Simulation summary

At the MACE-MPA-0 (machine-learned potential) level, Au2ZnGeTe4 (I-42m, tetragonal) shows an E_f of -0.16 eV/atom.
According to LDA, chalcopyrite ZnSiN2 has an E_f of -1.15 eV/atom.
According to PET-MAD-S 1.6 (machine-learned potential), K3RbMg4Bi4 (I4mm, tetragonal) has an E_f of -0.63 eV/atom.
According to SevenNet-0 (machine-learned potential), Ti2V2W3 (R-3m) has an E_f of -0.22 eV/atom.
According to r2SCAN+D3(BJ), Mg2Zn2S3Te (Amm2, orthorhombic) has an E_f of -1.15 eV/atom.
At the HSE06 level, CdSc2O (R3m) (remark: doubtful: it includes the strain energy of another functional's geometry) shows an E_f of -1.56 eV/atom.
At the r2SCAN level, Mg3Ir2PtIn3 (P-62m) shows an E_f of -0.42 eV/atom.
At the SevenNet-l3i5+D3(BJ) (machine-learned potential) level, KRbCaZn2Se4 (Cm, monoclinic) shows an E_f of -1.21 eV/atom.